r²SCAN+rVV10 with HSE06 band edges gives F-43m ZnTe(100) on I4/mcm SrS2(001) a barrier height for holes going from the film to the substrate of -0.0833 eV and a barrier height for electrons going from the substrate to the film of -0.425 eV.